r²SCAN+rVV10//rev-vdW-DF2 run on decomposition of chemisorbed or physisorbed NH2NH to surface-bound NHNH and H on N/Ti-terminated TiN(100) (remark: not checked against measurements) finished: surface reaction energy ΔE, each adsorbate in its own cell = 0.44 eV
r²SCAN+rVV10 run on hydroxylated α-Al2O3(0001) with 15.3 bridging OH/nm², reaction O-H* + Hf(NEtMe)4 → O-Hf(NEtMe)3* + HNEtMe (first ligand exchange), 1.37 nm² slab cell (remark: not checked against measurements; other bonds change too) finished: reaction energy with both reactants and products at infinite separation = -1.78 eV
r²SCAN+rVV10 run on clean (110) facet of Mo, reaction MoO2Cl2 → MoO2Cl* + Cl* at a full inhibitor layer of trimethylamine (bound by NMe3 → C3H8N* + ½ H2; 3.3 per nm²), lateral cell area: 1.54 nm² (remark: not checked against measurements) finished: ΔE, separated reactants → adsorbed products = -4.28 eV
RPBE//rev-vdW-DF2 run on the reaction HCO* → CH* + O* on Rh(111) precovered with 4.0 CHC per nm², 1.01 nm² cell (remark: not checked against measurements; the surface itself rearranges; the layer rearranges into a lower form than its reference) finished: surface reaction energy ΔE, each adsorbate in its own cell = -0.16 eV